First-principles data

formula & space group & system & method & remark & result \\
\hline
rocksalt GaP & - & - & SCAN & doubtful: it includes the strain energy of another functional's geometry & energy relative to the zinc blende structure 473.3 meV/atom \\
Mg$_2$KGaS$_4$ & I$\bar{4}$2m, tetragonal & - & PET-MAD-S 1.6 (machine-learned potential) & - & bulk modulus 42 GPa \\
TiMoSe$_4$ & P$\bar{6}$m2, hexagonal & - & r2SCAN & doubtful: it includes the strain energy of another functional's geometry & formation energy -0.9 eV per atom \\
LiCuSc$_2$Se$_4$ & I$\bar{4}$2m, tetragonal & - & r2SCAN & - & lowest optical phonon at the zone centre (negative if imaginary) 60.28 cm⁻¹; mean electronic relative permittivity 6.230; long-wavelength refractive index (mean over directions) 2.496 \\
B5N4P & I-4 & - & r2SCAN & - & lattice constant a 6.049 Å; lattice constant c 3.823 Å; density 3.349 g/cm³; mean distance to the nearest neighbour 1.619 Å; shortest distance from B to its first shell of neighbours 1.592 Å; longest distance from B to its first shell of neighbours 1.840 Å \\
Cd$_4$SnTe$_5$ & I4/mmm, tetragonal & - & rev-vdW-DF2 & without LO-TO splitting & highest zone-center phonon 119 cm⁻¹ \\
Mg$_2$HgN$_2$ & I4/mmm, tetragonal & - & PBEsol & - & theoretical band gap 0.0 eV \\
YAuZnIn & F-43m & on the lattice of ScAuZnIn & r2SCAN & - & mean distance to the nearest neighbour 2.887 Å; mean distance from the Y site to its 8 nearest neighbours 2.887 Å \\
Ta$_3$Se & Pm$\bar{3}$n, cubic & - & PBEsol & - & formation energy 0.0 eV per atom \\
RhAuCu$_4$ & F$\bar{4}$3m, cubic & - & HSE06 & without LO-TO splitting & highest zone-center phonon 357 cm⁻¹ \\
ordered Ga$_{0.75}$Al$_{0.25}$P$_{0.25}$As$_{0.75}$ & R3m, rhombohedral & +1.2% biaxial strain parallel to (11$\bar{2}$0) & r2SCAN & without LO-TO splitting & highest zone-center phonon 375 cm⁻¹ \\
ordered Mg$_{0.5}$Cd$_{0.25}$Zn$_{0.25}$Se$_{0.25}$S$_{0.75}$ & Pm, monoclinic & - & r2SCAN & - & electron effective mass 0.22 electron masses \\
CdPbGeO$_4$ & Pmc2$_1$, orthorhombic & -0.8% biaxial strain parallel to (100) & PBEsol & - & theoretical band gap 0.0 eV \\
Pb$_3$ZnS$_3$Te & R3m, rhombohedral & - & PBEsol & - & bulk modulus 37 GPa \\
Ba$_4$Ge$_3$O$_{10}$ & I4/mmm, tetragonal & uniaxially strained by +1.5% along [110] & PET-MAD-S 1.6+D3(BJ) (machine-learned potential) & - & lowest optical phonon at the zone centre (negative if imaginary) 66.95 cm⁻¹ \\
Mg2ZnCdTe4 & Pm & - & PBEsol & - & volume 32 Å³ per atom \\
KNaPbHgCl$_6$ & R3, rhombohedral & - & r2SCAN & - & electron effective mass 0.70 electron masses \\
Ca$_2$PtFeN & P4/mmm, tetragonal & - & LDA & - & theoretical band gap 0.0 eV \\
Sc$_2$Sn & P6$_3$/mmc, hexagonal & - & PET-OMat-S (machine-learned potential) & - & shear modulus (Hill average) 35.23 GPa; Young's modulus (Hill average) 90.35 GPa; elastic constant C11 121.3 GPa; elastic constant C12 69.85 GPa; elastic constant C13 25.65 GPa; elastic constant C33 139.7 GPa \\
Ca$_2$Zn$_2$SiAl & P$\bar{6}$m2, hexagonal & - & PET-OMAD-S (machine-learned potential) & - & shear modulus (Hill average) 29.27 GPa; Young's modulus (Hill average) 72.45 GPa; elastic constant C11 123.7 GPa; elastic constant C12 35.34 GPa; elastic constant C13 37.95 GPa; elastic constant C33 35.93 GPa \\
Fr$_2$MnI$_2$Cl$_4$ & I4/mmm, tetragonal & -0.5% biaxial strain parallel to (001) & PBEsol & without LO-TO splitting & highest zone-center phonon 340 cm⁻¹ \\
Pd2CoNi & C2/m & - & SevenNet-l3i5 (machine-learned potential) & - & lowest optical phonon at the zone centre (negative if imaginary) 99.12 cm⁻¹ \\
In$_2$BiSbS$_6$ & Pmn2$_1$, orthorhombic & +0.75% biaxial strain parallel to (100) & PBEsol & without LO-TO splitting & highest zone-center phonon 308 cm⁻¹ \\
Co$_4$PtNi & P6/mmm, hexagonal & at p = 3 GPa & MS-B86bl & - & density of states within about 0.2 eV of the Fermi level 0.732 states/eV per atom; spin polarisation near the Fermi level -62.03 %; largest spin moment on one atom 1.987 μB \\